{"compound": "Si-O• centre near the interface of SiO2 on Si(001), model 2", "system": "3.8 Å into the amorphous SiO2 from interface 2, Fermi level at the VBM of Si, against H2 molecules", "method": "HISS", "remark": "one site in one model; its depth differs with its charge; not checked against measurements", "formation energy from the H-passivated site (charge -1) [eV]": 3.13}
{"compound": "Si dangling bond (backed by three N) near the interface of SiO2 on Si3N4", "system": "6.8 Å into the amorphous Si3N4 from interface 1, Fermi level at the VBM of amorphous Si3N4, against H2 molecules", "method": "r2SCAN", "remark": "one site in one model; not checked against measurements", "formation energy from the H-passivated site (charge +1) [eV]": -1.46}
{"compound": "a Ge dangling bond (backed by two Si and one Ge) near the interface of SiO2 on relaxed Si0.75Ge0.25(001)", "system": "1.4 Å into the Si0.75Ge0.25 from interface 1, Fermi level at the VBM of Si0.75Ge0.25, against H2 molecules", "method": "HSE06", "remark": "one site in one model; not checked against measurements", "formation energy from the H-passivated site (charge +1) [eV]": 0.60, "formation energy from the H-passivated site (charge 0) [eV]": 0.77, "formation energy from the H-passivated site (charge -1) [eV]": 1.56}